Computed values

compound  symmetry  theory  lowest optical phonon at the zone centre (negative if imaginary) [cm⁻¹]  mean lattice thermal conductivity at 300 K [W/(m K)]  lattice thermal conductivity across the c axis at 300 K [W/(m K)]  mean lattice thermal conductivity at 300 K with a single isotope of each element [W/(m K)]
AlTe  R3m, #160  r²SCAN+D3(BJ)  51.05  17.28  25.13  19.62